Simulation summary

compound  space group  system  method  result
Au-Cd-Ga compound Au7Cd2Ga2  C2/m  -  r²SCAN  DOS near E_F (about ±0.4 eV) 0.285 states/eV per atom; highest Gamma-point phonon wavenumber of the calculated cell 165.7 cm^-1
Sc4Pb5Ge3 (scandium lead germanide)  Cm  -  r²SCAN  enthalpy of formation -0.34 eV per atom
Pd7MgAs2Te2  I4/mmm  neutral As-on-Pd antisite (12-fold site), 24-atom supercell, elemental reference states  PET-OMat-S (machine-learned potential)  ΔE_f 0.34 eV
V-W-Rh compound V2WRh  P4/mmm  (110) surface plane, 6.4 Å thick layer  r²SCAN  DOS near E_F (about ±0.2 eV) 1.209 states/eV per atom
Ru-Pd-Ga compound RuPdGa2  Fm-3m  -  r2SCAN+SOC  calculated E_gap 0.00 eV
Mo2SeTe3  C2/m  -  rev-vdW-DF2  calculated E_gap 0.59 eV
RhAsP  P21/c  -  rev-vdW-DF2  reciprocal of the direction-averaged inverse hole effective mass 0.238 m₀
NbCu2  P6/mmm  (10-11) surface, 10.5 Å film  PBEsol  workfunction 4.45 eV